hexagonal Zr3Al3C5(0001) on cubic HfC(100) by r2SCAN+rVV10 -> ideal work of separation 2.17 J m-2, shortest interatomic distance across the interface 1.94 Å, ΔΦ (Zr3Al3C5 relative to HfC) -1.47 eV
fcc Co(100) on cubic FeS2(100) by r2SCAN+rVV10 (remark: this method failed a lab check: work of separation) -> ideal work of separation 2.32 J m-2
α-Ga(001) on rutile-type IrO2(110) by r2SCAN+rVV10 -> ideal work of separation 2.58 J m-2, shortest interatomic distance across the interface 2.02 Å, ΔΦ (Ga relative to IrO2) -1.83 eV
tetragonal ZrAl3(001) on cubic ZrN(100) by r2SCAN+rVV10 -> ideal work of separation 1.90 J m-2, shortest interatomic distance across the interface 2.13 Å, ΔΦ (ZrAl3 relative to ZrN) 2.10 eV
face-centered cubic Pt(111) on hexagonal BN(0001) by r2SCAN+rVV10 (remark: this method failed a lab check: work of separation) -> ideal work of separation 0.59 J m-2
ruthenium diboride-type OsB2(110)–Ru(0001) interface by r2SCAN+rVV10 (remark: this method failed its lab check) -> ideal work of separation 4.65 J m-2, metal–substrate work of adhesion Wa (not exceeding 2σ_metal) 4.65 J m-2, Young contact angle θY 64 deg
orthorhombic NiGe(001) on rhombohedral Bi2Se3(0001) by r2SCAN+rVV10 (remark: this method failed a lab check: work of separation) -> ideal work of separation 0.56 J m-2
cubic LaH2(110) on Td-TaIrTe4(001) by r2SCAN+rVV10 -> ideal work of separation 0.95 J m-2, shortest interatomic distance across the interface 3.07 Å, ΔΦ (LaH2 relative to TaIrTe4) -2.73 eV